First-principles data

We ran r2SCAN on C4 Ta2 Ti3 in #164 and found that its G is 187 GPa and its elastic modulus is 452 GPa. When the (102) facet of Ge1 In2 Se1 in #122 is calculated with r2SCAN, the surface energy σ is 0.5 J/m2.